CuCo2Se4 (C2/m) by DFT-r2SCAN → unscreened free-electron (Drude) plasma energy 2.90 eV, minimum unscreened plasma energy over polarizations 2.19 eV, lowest plasmon excitation energy 21.13 eV, solar absorptivity of the opaque material 48 %, daylight transmittance of a 10 nm film 24 %, hyperbolic bandwidth 0.00 eV
KNaCmNbO5 (P4/nmm) by DFT-r2SCAN → nearest-neighbour Nb–O distance 1.84 Å, nearest-neighbour Na–O distance 2.27 Å, closest curium–oxygen separation 2.47 Å, nearest-neighbour K–O distance 2.87 Å
lanthanum iron silicide La₂Fe₅Si₄ (Fmmm, orthorhombic) by DFT-HSE06 → calculated E_gap 0.0 eV
Ca₆AgGa₅ intermetallic (Cmmm, orthorhombic) by DFT-r2SCAN → nearest-neighbour Ca–Ga distance 3.15 Å, nearest-neighbour Ca–Ag distance 3.17 Å
RbSb₂PO₁₂S₂ (P1̄, triclinic) by DFT-r2SCAN → stiffness matrix element C44 17.3 GPa, stiffness matrix element C55 18.1 GPa, stiffness matrix element C66 16.1 GPa, stiffness matrix element C14 2.3 GPa, stiffness matrix element C15 -0.5 GPa, stiffness matrix element C16 0.3 GPa
NbMnRuZn (F-43m) by DFT-r2SCAN → ħω_p 2.64 eV, √⟨v_F²⟩ 2.57 ×10⁵ m/s, ρ·λ 18.9 ×10⁻¹⁶ Ω m²
hafnium rhodium gallium boride Hf₂Rh₅GaB₂ (P4/mbm, tetragonal) by DFT-r2SCAN → interband ε_2 at 3 eV 15, interband ε_2 at 5 eV 13
TiHfCSe (P3̄m1, trigonal) by DFT-r2SCAN → mean Bader charge on hafnium atoms 1.83 e, mean Bader charge on titanium atoms 1.60 e, mean Bader charge on carbon atoms -2.17 e, mean Bader charge on selenium atoms -1.25 e
rubidium potassium aluminum phosphide RbK₂AlP₂ (Ibam, orthorhombic) by r²SCAN+rVV10 → 4p orbital population per Rb atom (occupied states) 6.0, rubidium 4p band centre (filled states only, valence band top at zero) -12.40 eV, 3p orbital population per K atom (occupied states) 6.0, potassium 3p band centre (filled states only, valence band top at zero) -14.77 eV, 3p orbital population per Al atom (occupied states) 1.9, 3p orbital population per P atom (occupied states) 4.5
Zn4P6N12Se (I-43m) by DFT-r2SCAN → elastic shear modulus 86.0 GPa, Young modulus 220 GPa, Poisson's ratio 0.28, mass density 4.14 g/cm³, bulk modulus 166 GPa, A_U 0.23; vs observed: density 4.12 g/cm³ (cubic, calculated from X-ray cell)
cesium lanthanum plutonium oxide Cs₃La₃PuO₈ (R3̄m, rhombohedral) by r²SCAN+U → E_above_hull 22 meV/atom, mass density 5.96 g/cm³
Ag₅In₂ intermetallic (C2/c, monoclinic) by DFT-r2SCAN → ħω_p 6.38 eV, √⟨v_F²⟩ 10.2 ×10⁵ m/s, ρ·λ 13.1 ×10⁻¹⁶ Ω m², minimum plasma frequency 6.04 eV, max. plasma freq. 6.83 eV, ρλ product along the best axis 12.2 ×10⁻¹⁶ Ω m²